Simulation summary

crystal  system  functional  remark  result
AlN(101̄0) passivated with a single OH on every outermost Al and a single H on every outermost N  etch step *Al + *NH + HF(g) + HF(g) → *Al-F + *NH-H + HF(g) (HF splitting its H-F bond over Al and NH, with a second HF as the proton's relay), 0.93 nm² slab model  HSE06-D3(BJ)//r2SCAN+rVV10  not checked against measurements; a higher saddle may lie on the way; other bonds change too; the saddle covers only a later part of the step; the saddle covers only part of the step; the surface is metastable, as it has a lower form  backward barrier from the surface-bound products 0.02 eV
initially bare bixbyite Y2O3(111), after replacing 6.2 O per nm² by 2 Br each  1.94 nm² cell  r2SCAN+rVV10  a rebuilt layer, which a real surface needn't reach  energy of the highest occupied electronic state in the slab's upper half, with the vacuum level at zero -7.66 eV; conduction band edge of the slab's upper half on the absolute (vacuum) scale -4.02 eV
monolayer GeTe in the SnS structure  uniform polarization reversal at fixed lattice, at the transition state  r2SCAN+rVV10  not checked against measurements  shortest Ge–Te bond length for 5-coordinate Ge 2.69 Å; longest Ge-Te distance for 5-coordinate Ge 3.23 Å
amorphous Ga-Zn oxide (Ga:Zn = 1:1)  O atom (bonded to 1 Ga and 3 Zn; 3.36 Å from the defect) at an O vacancy holding two H (charge +2; as one H on metal and a hydroxyl; the missing O was bonded to 1 Ga and 2 Zn; nearest metals Ga at 1.7 Å, Zn at 2.1 Å, Zn at 2.1 Å, Zn at 2.9 Å and Zn at 3.8 Å)  LAK on r2SCAN geometries  such values missed their lab check; a learned potential made the glass  ¹⁷O quadrupolar coupling constant C_Q 3.08 MHz